Crystal; Symmetry; System; Functional; Remark; Surface energy γ [J/m2]
CeSiC2; I-42d; (101) face; DFT-r2SCAN; -; 1.4
MoMn2F7; Cc; (111) face; r²SCAN+U; -; 0.5
AlMnTa; Cmcm; (111) face; DFT-r2SCAN; -; 2.5
chalcopyrite cadmium silicon arsenide; -; (110) face; DFT-r2SCAN; -; 0.6
SrSi9; R-3m; (0001) surface, another cut; DFT-r2SCAN; -; 1.3
Rh2P; Fm-3m; (111) surface; DFT-r2SCAN; -; 1.7
PbGe2O6; P21212; (111) surface; DFT-r2SCAN; may be polar; 1.2
VRhGe; Pnma; (101) surface; DFT-r2SCAN; -; 1.9
ZnGe4N2H6S9; I212121; (110) face; DFT-r2SCAN; -; 0.1
AgMn4AsTe3; Pmm2; (013) surface; r²SCAN+rVV10; -; 0.5
Ba4KB3N6; Im-3m; (111) face; DFT-r2SCAN; -; 0.8
Sb2As2Te3; R-3m; (0001) face; r²SCAN+D4; -; 0.2